Computed values

## reduced-density amorphous InGaZnO4 (ρ = 5.24 g cm⁻³), Ga atom (bonded to 5 O; 3.75 Å from the defect) at interstitial H (charge -1; as H on metal; nearest metals Zn at 1.7 Å, Zn at 1.8 Å, Zn at 3.5 Å, Ga at 3.6 Å and In at 3.7 Å)
r2SCAN results
remark: not checked against measurements; a learned potential made the glass; usually not the lowest form at this charge; includes a lasting rearrangement of the glass; without the cell's charged background, about 0.2 eV higher per unit of positive charge; with the core hole its sign may differ
initial-state Ga 1s binding energy relative to the average for gallium in the defect-free film: -0.15 eV
initial-state Ga 1s core-level binding energy shift relative to the same atom in the defect-free structure: -0.15 eV

## metathesis reaction AlCl3 + SiH2I2 → AlCl2I + SiH2ClI in the gas phase
PW6B95-D3(BJ)//ωB97X-D3(BJ) results
remark: not checked against measurements
heat of reaction ΔH at 298 K: -1.4 kJ mol⁻¹

## decomposition step of surface-bound cyclic CCHCH(O)CHCHCH to cyclic CCH(O)CHCCHCH plus adsorbed H on W(110)
harmonic transition-state theory on rev-vdW-DF2 results
remark: this method missed its lab check on barriers
decadic logarithm of the forward rate coefficient in s⁻¹ at 200 °C: 3.0
decadic logarithm of the forward rate coefficient in s⁻¹ at 300 °C: 4.7
decadic logarithm of the forward rate coefficient in s⁻¹ at 400 °C: 6.0
log10 of the reverse rate constant in s⁻¹ at 300 °C, per site at unit coverages: 5.2

## thermally activated atomic layer deposition of CoSi on (100)-oriented, Co/Si-terminated CoSi via alternating pulses of Co(acac)3 (first) and SiH3N(CH3)2 (second), doses: 10 Pa for 2 s then 100 Pa for 10 s, with 5 s purges, acac: acetylacetonate
a mean-field microkinetic model on rev-vdW-DF2 (worse than guessing on published processes) results
remark: this model missed its lab check; the model has no sink for the precursor's carbon, so any that stays limits growth; no growth of CoSi, with solid SiO2 favoured; that may be false, as this functional puts deposition too far uphill
net GPC (Co, 200 °C): 0.00 atoms/nm²
net GPC (Si, 200 °C): 0.00 atoms/nm²

## gaseous SiHBr2I, name: dibromoiodosilane
r2SCAN-D4//ωB97X-D3(BJ) results
remark: not checked against measurements
EA (adiabatic): 1.36 eV
negative-ion vertical detachment energy: 2.72 eV

## amorphous GaZnO_x (Ga/Zn = 2/1), O atom (bonded to 2 Ga and 1 Zn; 3.13 Å from the defect) at an O vacancy holding one H (charge +1; as H on metal; the missing O was bonded to 2 Ga and 1 Zn; nearest metals Ga at 1.8 Å, Zn at 2.0 Å, Ga at 2.5 Å, Zn at 3.1 Å and Ga at 3.3 Å)
r2SCAN results
remark: not checked against measurements; a learned potential made the glass; without the cell's charged background, about 0.2 eV higher per unit of positive charge; with the core hole its sign may differ
initial-state O 1s binding energy relative to the average for oxygen in the defect-free film: -0.20 eV
initial-state O 1s core-level binding energy shift relative to the same atom in the defect-free structure: -0.15 eV

## SnO2 (P42/mnm) heavily doped with Mo to 1.1×10²¹ cm⁻³ (4.17% substitution of Sn), periodic neutral impurities, r2SCAN lattice of the undoped host, spin-orbit coupling neglected
TASK on r2SCAN geometries results
remark: not checked against measurements
calculated mean energy of the second-lowest majority-spin impurity band in the gap (above the valence band edge): 2.53 eV
calculated bottom of the second-lowest majority-spin impurity band in the gap (above the valence band edge): 2.50 eV
calculated top of the second-lowest majority-spin impurity band in the gap (above the valence band edge): 2.55 eV
filling of the second-lowest majority-spin impurity band in the gap: 100 %
share on Mo of the second-lowest majority-spin impurity band in the gap: 72 %
contribution of the neighbors of Mo to the second-lowest majority-spin impurity band in the gap: 19 %

## H-passivated Si0.5Ge0.5(001)-2×1, except at the reaction site, pseudomorphic to Si with −2.0% in-plane strain, reaction SiHCl3(g) → SiHCl2* + Cl* (dissociative adsorption) at the two atoms of one dimer (bare Ge and bare Ge), cell cross-section 2.36 nm² parallel to the surface
transition-state theory on HSE06-D3(BJ)//r2SCAN+rVV10 with a ωB97M-V cluster correction results
remark: r2SCAN+rVV10 missed its lab check on barriers; one random arrangement of the alloy
base-10 logarithm of the rate constant (s⁻¹) at 800 °C, with the adsorbed state as the initial state: 8.9
base-10 logarithm of the rate constant (s⁻¹) at 1000 °C, with the adsorbed state as the initial state: 9.3